According to HSE06, Fe2TiO5 (Cmc21) has a calculated band gap of 3.69 eV. When Fe2TiO5 (pseudobrookite, Cmcm) is measured, the band gap is 2.3 eV.